{"formula": "a-GeO2", "case": "reaction Ge-O + H2O → Ge-OH + H-O of one molecule with one Ge-O bond, at one 1.75 Å bond picked as typical, with the attacked Ge bonded to 4 O, and the leaving O to 2 Ge at an angle of 122° to the bond, before the molecule comes", "xc": "r2SCAN+rVV10", "remark": "a learned potential made the glass", "net atomic charge on the attacked Ge (Bader) [e]": 2.50, "Bader charge q(O) of the leaving atom [e]": -1.25}